Crystal & Case & Theory & Remark & Initial-state O 1s binding-energy shift (relative to its element's mean in the defect-free film) [eV] & Initial-state O 1s binding-energy shift (relative to the same atom without the defect) [eV] \\
\hline
low-density amorphous InGaZnO$_{4}$ (5.53 g/cm³) & O atom (bonded to 1 In and 2 Ga; 2.62 Å from the defect) at an O vacancy (charge 0; the missing O was bonded to 1 In, 2 Ga and 1 Zn; nearest metals Zn at 1.5 Å, Ga at 1.7 Å, Ga at 2.3 Å, In at 2.4 Å and Ga at 3.7 Å) & r²SCAN & not checked against measurements; a learned potential made the glass; with the core hole its sign may differ & 0.25 & 0.04 \\
a-In–Ga–Zn–O with cation ratio In:Ga:Zn = 4:2:3 & O atom (bonded to 1 In, 1 Ga and 1 Zn; 2.74 Å from the defect) at interstitial H (charge -1; as a hydroxyl; nearest metals Zn at 2.6 Å, In at 2.6 Å, In at 2.7 Å, Ga at 2.8 Å and Ga at 3.1 Å) & r²SCAN & not checked against measurements; a learned potential made the glass; it may ionize in a larger cell; metals trap two of the electrons, and in HSE06 such forms are almost never as stable as charge +1; without the cell's charged background, about 0.2 eV higher per unit of positive charge; with the core hole its sign may differ & 0.17 & 0.08 \\
a-In–Ga–Zn–O with cation ratio In:Ga:Zn = 10:1:1 & O atom (bonded to 2 In and 1 Ga; 3.83 Å from the defect) at interstitial H (charge -1; as H on metal; nearest metals In at 1.9 Å, In at 2.3 Å, In at 2.9 Å, Ga at 3.1 Å and Ga at 3.4 Å) & r²SCAN & not checked against measurements; a learned potential made the glass; usually not the lowest form at this charge; without the cell's charged background, about 0.2 eV higher per unit of positive charge; with the core hole its sign may differ & -0.12 & 0.07 \\
amorphous indium-zinc oxide (1:3 In:Zn) & O atom (bonded to 4 Zn; 3.89 Å from the defect) at interstitial H (charge +1; as a hydroxyl; nearest metals Zn at 2.4 Å, Zn at 2.4 Å, Zn at 2.5 Å, Zn at 2.9 Å and Zn at 2.9 Å) & r²SCAN & not checked against measurements; a learned potential made the glass; without the cell's charged background, about 0.2 eV higher per unit of positive charge; with the core hole its sign may differ & 0.13 & 0.11 \\
amorphous In-Ga-Zn oxide (In:Ga:Zn = 1:1:2) & O atom (bonded to 1 In, 1 Ga and 2 Zn; to 1 Ga and 3 Zn without the defect; 3.85 Å from the defect) at an O vacancy (charge +2; the missing O was bonded to 1 In, 1 Ga and 2 Zn; nearest metals Zn at 1.7 Å, In at 2.3 Å, Ga at 2.5 Å, Zn at 3.1 Å and Zn at 3.3 Å) & r²SCAN & not checked against measurements; a learned potential made the glass; includes a lasting rearrangement of the glass; without the cell's charged background, about 0.2 eV higher per unit of positive charge; with the core hole its sign may differ & 0.66 & 0.21 \\
amorphous gallium-zinc oxide (1:5 Ga:Zn) & O atom (bonded to 1 Ga and 3 Zn; 2.91 Å from the defect) at an O vacancy holding one H (charge +1; as H on metal; the missing O was bonded to 2 Ga and 1 Zn; nearest metals Ga at 1.7 Å, Zn at 1.8 Å, Ga at 3.0 Å, Zn at 3.5 Å and Zn at 3.5 Å) & r²SCAN & not checked against measurements; a learned potential made the glass; includes a lasting rearrangement of the glass; without the cell's charged background, about 0.2 eV higher per unit of positive charge; with the core hole its sign may differ & 0.36 & -0.12 \\
a-In–Ga–Zn–O with cation ratio In:Ga:Zn = 2:1:2 & O atom (bonded to 3 In; 3.74 Å from the defect) at an O vacancy (charge +2; the missing O was bonded to 2 In and 2 Zn; nearest metals Zn at 1.8 Å, In at 2.3 Å, Zn at 2.9 Å, In at 2.9 Å and Zn at 3.2 Å) & r²SCAN & not checked against measurements; a learned potential made the glass; without the cell's charged background, about 0.2 eV higher per unit of positive charge; with the core hole its sign may differ & -0.46 & 0.00 \\
amorphous gallium-zinc oxide (5:1 Ga:Zn) & O atom (bonded to 3 Ga; 3.86 Å from the defect) at interstitial H (charge -1; as H on metal; nearest metals Zn at 1.7 Å, Ga at 1.7 Å, Zn at 3.1 Å, Ga at 3.2 Å and Zn at 3.2 Å) & r²SCAN & not checked against measurements; a learned potential made the glass; usually not the lowest form at this charge; includes a lasting rearrangement of the glass; without the cell's charged background, about 0.2 eV higher per unit of positive charge; with the core hole its sign may differ & -0.49 & -0.14 \\
a-In–Ga–Zn–O with cation ratio In:Ga:Zn = 1:3:2 & O atom (bonded to 1 In and 2 Ga; 3.65 Å from the defect) at interstitial H (charge +1; as a hydroxyl; nearest metals Ga at 2.5 Å, Zn at 2.7 Å, In at 2.8 Å, Ga at 3.4 Å and Ga at 3.4 Å) & r²SCAN & not checked against measurements; a learned potential made the glass; without the cell's charged background, about 0.2 eV higher per unit of positive charge; with the core hole its sign may differ & 0.93 & 0.22 \\